Calculated properties

Ta2Nb4CN2 (C2)
functional: SevenNet-0 (machine-learned potential)
heat of formation: -0.78 eV per atom